Computed values

Calculations on the aqueous reaction H3PO4 + Sc(OH)2(OScCl2(H2O))(H2O) → ScCl2(OP(O)(OH)2)(H2O) + Sc(OH)3(H2O) (undissociated solutes at 1 mol L⁻¹ in pure water, no explicit solvent molecules) with r2SCAN-D4/SMD//B3LYP-D4 (remark: checked against only a few measurements) yield a Δ_rG(25 °C) of 8.5 kJ mol⁻¹. Calculations on the aqueous reaction HF + Ge(GeH3)(OGeH3)3 → GeF(OGeH3)3 + GeH4 (undissociated molecules at 1 mol/L in pure water, no explicit solvent) with PBE0-D3(BJ)/SMD//B3LYP-D4 (remark: checked against only a few measurements; the continuum hydrates HF too weakly) yield a Δ_rG(25 °C) of -27.2 kJ mol⁻¹. Calculations on H2O2 + Si(OH)3(OIn(OH)2(H2O)) → In(OH)2(OOH)(H2O) + Si(OH)4 (in water) (undissociated solutes at 1 mol L⁻¹ in pure water, no explicit solvent molecules) with ωB97M-V/SMD//B3LYP-D4 (remark: checked against only a few measurements) yield a Δ_rG(25 °C) of 25.1 kJ mol⁻¹ and an electronic energy change of the reaction of 33.6 kJ mol⁻¹. With r2SCAN-D4/SMD//B3LYP-D4, we obtain for the aqueous reaction H2O2 + Si(OH)3(SiH2F) → H2O + Si(OH)3(OSiH2F) (undissociated molecules at 1 mol/L in pure water, no explicit solvent) (remark: checked against only a few measurements) a Δ_rG(25 °C) of -573.4 kJ mol⁻¹. Calculations on the aqueous reaction H2O2 + SiCl(OH)2(NHSiH3) → SiH3(NH2) + SiCl(OH)2(OOH) (undissociated molecules at 1 mol/L in pure water, no explicit solvent) with PBE0-D3(BJ)/SMD//B3LYP-D4 (remark: checked against only a few measurements) yield a Δ_rG(25 °C) of -1.2 kJ mol⁻¹. Calculations on the solution-phase reaction Br2 + SiH2(GeH3)2 → GeH3Br + SiH2Br(GeH3) (solvent: water) (undissociated solutes at 1 mol L⁻¹ in pure water, no explicit solvent molecules) with ωB97M-V/SMD//B3LYP-D4 (remark: checked against only a few measurements) yield a Δ_rG(25 °C) of -256.7 kJ mol⁻¹ and an electronic energy change of the reaction of -256.0 kJ mol⁻¹. Calculations on the reaction H2O2 + Si(OH)3(Si(GeH3)3) → H2O + Si(OH)3(OSi(GeH3)3) in water (undissociated solutes at 1 mol L⁻¹ in pure water, no explicit solvent molecules) with PBE0-D3(BJ)/SMD//B3LYP-D4 (remark: checked against only a few measurements) yield a Δ_rG(25 °C) of -489.7 kJ mol⁻¹. With ωB97M-V/C-PCM//B3LYP-D4, we obtain for the aqueous reaction between Si(OH)3(OP(O)(OH)2) and H2O2 yielding H3PO4 plus Si(OH)3(OOH) (undissociated solutes at 1 mol L⁻¹ in pure water, no explicit solvent molecules) (remark: checked against only a few measurements) a Δ_rG(25 °C) of 17.2 kJ mol⁻¹.